Within ωB97X-D3(BJ), gaseous RuH(PF3)4⁺ (singlet, cation of: hydridotetrakis(trifluorophosphine)ruthenium) is found to have a ZPE of 1.474 eV.
Within LDA on r2SCAN+rVV10 geometries, a freestanding (001)-oriented tetragonal HfO₂ (P42/nmc) thin film with a thickness of 6 cation layers ((a, b, c) = (3.6, 3.6, 5.2) Å for indexing, bare slab in a (2 × 1) simulation cell) (remark: not checked against measurements) is found to have an energy of the parent bulk crystal relative to the bulk monoclinic (P21/c) phase of 114.6 meV per cation.
A surface Ru atom (bonded to 9 Ru, and to C of the adsorbate; 0.1 Å above the adsorbate-free surface's top heavy atom; one of 2 alike) beside reacted RuCpEt(CO)2 (split into C8H10ORu (on Ru) and CO (on Ru)) on bare Ru(0001) (coverage 0.99 per nm²) was studied in PBEsol ΔSCF on r2SCAN+rVV10 geometries (remark: its lab check passed, but had no case like this; other products may be lower), where its binding energy of the Ru 3d5/2 photoemission line (zero at the Fermi level, calibrated using one measured line) equals 279.61 eV and its Ru 3d5/2 relative binding energy (substrate line set to zero) equals -0.39 eV.
Within r2SCAN+rVV10, the reaction O-H* + Ru(cymene)(chd) → O-Ru(cymene)(chd·H)* (Ru(cymene)(chd) = (1,3-cyclohexadiene)(p-cymene)ruthenium) at a full inhibitor layer of acetic acid (bound by AcOH + OH* → C2H3O2* + H2O; 3.4 per nm²), less one molecule per cell, on amorphous SiO₂ surface bearing 4.1 OH groups per nm² (in-plane cell area 1.45 nm²) (remark: not checked against measurements; one patch of a glass that a learned potential made; the slab has a lower form) is found to have an energy of the adsorbed products relative to the separated reactants of -0.30 eV.
the reaction Mo((CH3)3CN)2(N(CH3)2)2* → Mo((CH3)3CN)2(CH3NCH2)(N(CH3)2)* + H* on Mo(110) was studied in rev-vdW-DF2 (remark: this method puts whole depositions too far uphill), where its reaction energy E_rxn, non-interacting separate adsorbates equals -0.90 eV.
Within RPBE//rev-vdW-DF2, the reaction [CuCl]4(g) → 4 CuCl(s) (remark: this method missed its lab check, putting depositions too far uphill) is found to have an electronic energy change of the reaction, ΔE of 1.23 eV, a Gibbs free energy of reaction at 200 °C and 1 bar partial pressure of each gas of 2.03 eV, a Gibbs free energy of reaction at 300 °C and 1 bar partial pressure of each gas of 2.17 eV and a Gibbs free energy of reaction at 400 °C and 1 bar partial pressure of each gas of 2.32 eV.
Within HSE06, interstitial Co in wurtzite GaN [P63mc] (charge +2, spin 3/2, about C3v symmetry, nucleus: N with 4 Ga at 1.98 to 2.00 Å, 2.41 Å from the atom with the most spin, mean of 3 alike) is found to have a smallest-magnitude principal value of the ¹⁴N hyperfine tensor of 3.53 MHz, a ¹⁴N principal hyperfine coupling constant (middle by magnitude) of 3.67 MHz, a largest-magnitude principal value of the ¹⁴N hyperfine tensor of 7.02 MHz and a core polarisation term of the ¹⁴N isotropic HFCC of -0.77 MHz.
An O atom (bonded to 3 Al at 1.77 to 1.86 Å; 3.3 Å from the defect's centre; 2.4 Å into the amorphous Al2O3 from the interface) at an O vacancy with added 2 H (charge +2; 0.9 Å into the amorphous InGa3Zn2O8 from the interface) in a stack of non-crystalline Al₂O₃ layer over a non-crystalline InGa₃Zn₂O₈ underlayer was studied in PBEsol ΔSCF on HSE06 geometries (remark: atoms' shifts narrowly missed their lab check; one small model of the interface; includes a wider rearrangement of the stack; includes this model's interface dipole), where its core-level shift (CLS) of O 1s from its mean binding energy inside the pristine (defect-free) amorphous InGa₃Zn₂O₈ equals 1.43 eV, its O 1s core-level shift in the initial-state approximation, relative to the average for atoms inside the amorphous InGa₃Zn₂O₈ in the absence of the defect equals 0.24 eV and its O 1s final-state shift, referenced to the mean peak position in the interior of the pristine amorphous InGa₃Zn₂O₈ equals 1.19 eV.
Within scalar-relativistic MP2, an isolated system of one neutral argon atom and one neutral osmium atom (collision: head-on, energy: CM frame, electronic state: lowest found) (remark: not checked against measurements) is found to have a distance of closest approach at 300 eV of 0.839 Å and a distance of closest approach at 1000 eV of 0.605 Å.
an isolated Mo adatom on W(110) with 25% Mn in the top layer was studied in transition-state theory on PBEsol (remark: not checked against measurements; the added element's arrangement is assumed), where its rate constant k_hop(25 °C) per path, easiest direction equals 1.2e-11 s⁻¹, its rate constant k_hop(100 °C) per path, easiest direction equals 5.9e-07 s⁻¹, its rate constant k_hop(250 °C) per path, easiest direction equals 0.13 s⁻¹ and its rate constant k_hop(400 °C) per path, easiest direction equals 110 s⁻¹.
Within G0W0@r2SCAN + r2SCAN relaxation energies, nickel incorporated on the gallium sublattice (NiGa) in GaP (gallium monophosphide) (remark: less sure for a partly filled d or f shell; a charge may not be stable; not converged with the cell's size; not checked against measurements) is found to have an ε(-2/-3) − Ev of 2.46 eV.
Silicon incorporated on the aluminum sublattice (SiAl) in Al₃Nb (niobium trialuminide) [I4/mmm] (Al 2b site, D0_22 structure) was studied in LAK + defect scattering theory (remark: not checked against measurements; only the initial slope, as a whole at.% may add far less; may not be converged with the cell's size), where its isotropic average of the dilute-limit defect resistivity per at.% equals 16.6 μΩ cm per at.%.
The reaction Ti(NMe2)4 → Ti(NMe2)3* + NMe2* (Ti(NMe2)4 = tetrakis(dimethylamido)titanium) on amorphous TiO₂ surface bearing 4.1 OH groups per nm² (cell footprint 1.46 nm², gas pressure set to 10 Pa) was studied in transition-state theory on HSE06-D3(BJ)//r2SCAN+rVV10 (remark: r2SCAN+rVV10 missed its lab check on sticking probabilities; a higher saddle may lie on the way; one patch of a glass that a learned potential made; with estimated vibrations), where its lg(k/s⁻¹) for the reaction starting from the adsorbed state, 250 °C equals 11.7.
the 39° (2 1̄ 2)/(3 7̄ 14) asymmetric grain boundary in C11b WSi₂ was studied in r²SCAN (remark: a lower structure may exist), where its interfacial excess volume per unit area equals 0.43 Å, its nearest-neighbor Si-Si distance (shortest) equals 2.30 Å, its nearest-neighbor Si-W distance (shortest) equals 2.38 Å and its nearest-neighbor W-W distance (shortest) equals 2.78 Å.
the S atom at the Cu/Ta₂N coincidence interface with Cu(111) parallel to Ta-terminated trigonal Ta₂N(0001) (solute substitution for Cu at a distance of 0.7 Å from the interface plane, one solute per 0.72 nm², 13:9 surface-cell coincidence, 13.9° rotation, strain on Ta₂N -1.2% and -1.2%) was studied in r²SCAN (remark: not checked against measurements; an idealized interface, with no sites tried inside the Ta2N), where its impurity segregation energy with respect to the substitutional position in bulk Cu (negative = attractive) equals -0.87 eV.
Within PBE0-D3(BJ)//ωB97X-D3(BJ), the gas-phase bond fission of FeF(CO)₃ yielding Fe(CO)₃ + F (remark: not checked against measurements; a ground state's spin is unsure) is found to have a bond dissociation energy D_0 of 4.34 eV.
An oxygen–hafnium divacancy (VO–VHf) in ordered Hf₀.₅Zr₀.₅O₂ [Pc] (polar orthorhombic phase, Hf and Zr in alternate (001) planes, charge -1, spin 1/2, on the O site with 2 Hf and 1 Zr at a mean 2.11 Å, about C1 symmetry, nucleus: O with 2 Zr at 2.04 to 2.15 Å and 1 Hf at 2.07 Å, 2.72 Å from the atom with the most spin) was studied in PBEsol on HSE06 geometries (remark: this charge is never the stable one), where its isotropic ¹⁷O HFCC equals -3.13 MHz, its b(¹⁷O) in A∥ = a + 2b equals -4.13 MHz, its ¹⁷O CQ equals 1.75 MHz and its net spin within the atom's Voronoi cell equals 0.025 electrons.
aqueous [AuCl4]⁻ (square planar, singlet) was studied in ωB97M-V/SMD//B3LYP-D4 with no outer waters, where its IAO charge on Au equals 1.10 e and its average Cl ligand charge (IAO) equals -0.53 e.
Within r2SCAN+rVV10, Si₀.₅Ge₀.₅(100)-(2×1), one H on each dimer atom, with 4.9 H nm⁻² subsequently substituted by I (1.23 nm² slab cell) (remark: from a provisional projection; one random arrangement of the alloy) is found to have a mean ICOHP of the intact back bonds to Ge, Si before the modification (surface Ge bonded to 1 I of the added atoms) of -5.16 eV and a mean ICOHP of the intact back bonds to Ge, Si after the modification (surface Ge bonded to 1 I of the added atoms) of -5.06 eV.
polar orthorhombic ZrO₂ (space group 29) with cation-site Ba at 6.25% and compensating O vacancies on 3.12% of the O sublattice (fully relaxed Zr₃₀Ba₂O₆₂ supercell, one special quasi-random structure) was studied in LDA (remark: not checked against measurements), where its a-axis length equals 5.254 Å, its b-axis lattice parameter equals 5.012 Å and its c-axis lattice constant equals 5.089 Å.
Within scalar-relativistic Hartree-Fock, an isolated system of one neutral niobium atom and one neutral tellurium atom (lowest-energy state found, with respect to the isolated atoms) (remark: not checked against measurements) is found to have an interatomic potential at 0.8 Å of 622.1 eV, an interatomic potential at 0.9 Å of 393.0 eV, an interatomic potential at 1 Å of 259.8 eV, an interatomic potential at 1.1 Å of 176.4 eV, an interatomic potential at 1.2 Å of 121.3 eV and an interatomic potential at 1.3 Å of 83.26 eV.
Within PBE0-D3(BJ), the gas-phase reaction RuCpEt(CO)2 + H2 → RuCpH(CO)2 + C2H6 (remark: not checked against measurements; oxidative addition wasn't searched) is found to have a ΔH‡ (298 K), one step, relative to separated reactants of 183.9 kJ/mol and an entropy of the transition state relative to the separated reactants at 298 K and 1 bar, single step of -107 J/(mol K).
Within PBEsol on r2SCAN geometries, Cu solute atom at an Re lattice site near the I2 SF on (0001) of Re (rhenium) [P6₃/mmc] (remark: not checked against measurements) is found to have a segregation energy at the site closest to the fault plane (negative = bound) of 0.166 eV and a segregation energy at the lowest-energy site near the fault (negative = bound) of 0.041 eV.
a rutile TiO₂ supercell (16 formula units) containing 2 interstitial H plus 1 Mg substituting for Ti (lowest arrangement found, stress-free, space group P-1, the ideal rutile cell's axes a ≤ b, single domain at 0 K and fixed strain) was studied in r2SCAN+rVV10 with PBEsol's Born charges and ε∞ (remark: this method missed its lab check; the rutile cell can't hold a distortion that may lower it; functionals disagree on whether it's polar; undoped rutile TiO2 comes out much too soft), where its effective dielectric constant along the c axis over a ±1 MV/cm field range equals 210, its induced dipole moment per unit volume along c in a 1 MV/cm field equals 18.49 μC/cm² and its Wst (1 MV/cm, E ∥ c) equals 8.01 J/cm³.
Within r2SCAN+rVV10, the reaction Ru(tmm)(CO)3 → Ru(tmm)(CO)2* + CO* (Ru(tmm)(CO)3 = tricarbonyl(trimethylenemethane)ruthenium) at a full inhibitor layer of ethanol (bound by EtOH → C2H5O* + ½ H2; 5.4 per nm²), less one molecule per cell, on clean Co(0001) surface (in-plane cell area 1.47 nm²) (remark: not checked against measurements; the reference layer relaxed to a lower form) is found to have an energy of the adsorbed products relative to the separated reactants of -0.42 eV.
Within B3LYP-D4/C-PCM, the fourth transition state in the aqueous cleavage of the Si-O bond of SiF3-OSi(NH2)3 (a cluster model of silicon oxynitride) by HF (3 further explicit waters, etchant at 1 mol/L, associative path; at this point: H transfer) is found to have a Si(central)–O(leaving) bond length of 1.890 Å and a magnitude of the imaginary wavenumber of 406 1/cm.
amorphous Al₂O₃ with OH (rearranged, 0.9 HF adsorbed per nm²) (1.11 nm² slab cell) was studied in RPBE//r2SCAN+rVV10 (remark: a rebuilt layer, which a real surface needn't reach; one patch of a glass that a learned potential made), where its modification-induced vacuum level shift, measured against the potential deep inside the slab equals 0.08 eV.
a 1T-PtSe₂-monolayer-supported Ir2 cluster (most stable structure located, not reacted with the substrate) was studied in r2SCAN+rVV10 (remark: this method missed its lab check; rests on an intact structure that is metastable against reacting with the surface; the flat form isn't level), where its binding energy per atom relative to isolated adatoms (positive = bound) equals 0.75 eV, its reaction energy for cluster(N) → cluster(N−1) + isolated adatom, all adsorbed equals 1.51 eV, its energy per metal atom referenced to the bulk phase of the metal equals 3.94 eV and its average energy per atom needed to remove all atoms of the cluster from the surface to vacuum as free atoms equals 3.64 eV.
An O atom (bonded to 2 In and 1 Ga; 3.84 Å from the defect) at interstitial H (charge -1; as H on metal; nearest metals In at 1.8 Å, In at 2.0 Å, In at 2.9 Å, In at 3.0 Å and Ga at 3.0 Å) in amorphous InGaZnO_x (In/Ga/Zn molar ratio 4/1/1) was studied in r²SCAN (remark: such values missed their lab check; a learned potential made the glass; usually not the lowest form at this charge), where its electric quadrupole coupling constant C_Q of the O-17 nucleus equals 5.24 MHz and its electric field gradient asymmetry parameter equals 0.39.
An ordered monolayer of the phosphonic acid C12H27O3P (R-PO(OH)2 → RPO3H* + ½ H2, R = dodecyl) on bare Cu(100) surface (4.51 × 10¹⁴ molecules/cm², 2 per cell) was studied in optB88-vdW on rev-vdW-DF2 geometries (remark: not checked against measurements; noisy by about 0.05 eV), where its work function Φ of the uncoated substrate equals 4.85 eV.
Within r2SCAN+rVV10, rutile TiO2 ((110) film clamped to the lattice of RuO2, space group Cmm2) (remark: not checked against measurements) is found to have a strain energy relative to the unstrained cell of 90.6 meV per formula unit, a mean in-plane stress σ∥ (tension positive) of 4.1 GPa, an imposed in-plane lattice strain via the basal cell edge (+ = tensile) of -2.57 % and an in-plane misfit strain from the c lattice constant (tensile positive) of 5.26 %.
Within harmonic transition-state theory on RPBE//rev-vdW-DF2, the reaction COH* → CO* + H* on Al-terminated γ-TiAl(110) is found to have a base-10 logarithm of the forward reaction rate constant in s⁻¹ at 200 °C of 6.2, a base-10 logarithm of the forward reaction rate constant in s⁻¹ at 300 °C of 7.4, a base-10 logarithm of the forward reaction rate constant in s⁻¹ at 400 °C of 8.3 and a lg(k_rev/s⁻¹) at 300 °C, site-normalised, unit coverages of -0.4.